DFT results

Crystal & Theory & G$_H$ [GPa] & Young's modulus (Voigt–Reuss–Hill average) [GPa] & c$_{11}$ [GPa] & c$_{12}$ [GPa] & c$_{44}$ [GPa] & Voigt-Reuss-Hill Poisson ratio ν$_{VRH}$ & experimental value \\
\hline
L12 AuCu$_3$ & PET-OMAD-S (machine-learned potential) & 48.43 & 131.3 & 191.4 & 131.0 & 66.40 & 0.355 & C11 190.7 GPa (fcc, single crystal, ordered), C12 138.3 GPa (fcc, single crystal, ordered), C44 66.3 GPa (single crystal); AuCu3 (fcc, Fm-3m): Young's modulus 114.74 GPa (polycrystal) \\